Simulation summary

Within hybrid DFT (HSE06), CaY$_2$Au$_3$ [P4/mmm] is found to have a density of electronic states g(E) within roughly 0.2 eV on either side of the Fermi level of 0.555 states/eV per atom.
the Ta$_3$Nb$_8$(001) surface [C2/m] (thickness t = 6.2 Å) was studied in rev-vdW-DF2, where its density of electronic states g(E) within roughly 0.2 eV on either side of the Fermi level equals 1.092 states/eV per atom.
Pb2CdSnTe4 [P4mm] was studied in DFT (PBEsol), where its density of electronic states g(E) within roughly 0.2 eV on either side of the Fermi level equals 0.120 states/eV per atom.
Within r2SCAN+SOC, the RhPtCu$_2$(11$\bar{2}$0) surface [R3m] (thickness t = 5.3 Å) is found to have a density of electronic states g(E) within roughly 0.2 eV on either side of the Fermi level of 1.138 states/eV per atom.
Within HISS, the TaAuAg(110) surface [P4/nmm] (thickness t = 8.1 Å) is found to have a density of electronic states g(E) within roughly 0.2 eV on either side of the Fermi level of 0.484 states/eV per atom.
Within DFT (PBEsol), the CaRuCuSi$_2$(100) surface [I$\bar{4}$m2] (thickness t = 6.0 Å) is found to have a density of electronic states g(E) within roughly 0.2 eV on either side of the Fermi level of 0.494 states/eV per atom.
Within DFT (PBEsol), the (110) surface of Ba4Mg5Y [P4/mmm] (5.8 Å film) is found to have a density of electronic states g(E) within roughly 0.2 eV on either side of the Fermi level of 1.350 states/eV per atom.
A slab model of the (10$\bar{1}$0) surface of Hf$_6$Sb$_2$As (~13 Å thick, indexed on the ordered crystal's axes, outermost Hf replaced by Ti) was studied in DFT (r2SCAN), where its density of electronic states g(E) within roughly 0.2 eV on either side of the Fermi level equals 0.511 states/eV per atom, its spin polarisation of the electronic states near the Fermi level equals -12.46 % and its largest single-site spin moment (m$_{max}$) equals 1.315 μB.